Calculated properties

| formula | symmetry | system | theory | remark | result |
|---|---|---|---|---|---|
| (11-20) C2HfZr surface | P-6m2, hexagonal | 5.0 Å film | PBEsol | - | work function 3.58 eV |
| (001) fcc palladium surface | - | 13.7 Å film | r2SCAN | - | density of states N(E) averaged over approximately E_F ± 0.2 eV 2.029 states/eV per atom |
| F2HfN2Zr | P-4m2, tetragonal | neutral zirconium interstitial (Zr_i), 24-atom cell | HSE06@PBE | - | calculated largest gap near E_F 2.536 eV; calculated energy gap between occupied and unoccupied states 1.816 eV |
| GaInSeTe | R3m, rhombohedral | nanosheet, 2 layers | optB88-vdW | doubtful | IP 5.00 eV |
| (100) CuLaSb2 surface | P4/nmm, tetragonal | 8.8 Å film | PBE | - | mean distance to the closest neighbouring atom 2.801 angstrom; film thickness measured between the outermost atomic centers 7.028 angstrom; minimum interatomic distance 2.582 angstrom |
| cristobalite-type BPO4 | I-4 | neutral B-on-P antisite, 30-atom cell | LDA | - | cell spin magnetic moment 2 Bohr magnetons; maximum spin magnetic moment on a single atom 0.382 Bohr magnetons |
| MoS4W | Cm, monoclinic | - | PBE+D3(BJ) | - | cell volume per atom 17.3 Å^3/atom |
| (100) O4TiV surface | Cmmm, orthorhombic | 12.9 Å film | r2SCAN | - | magnetic moment 0.17 Bohr magnetons per atom |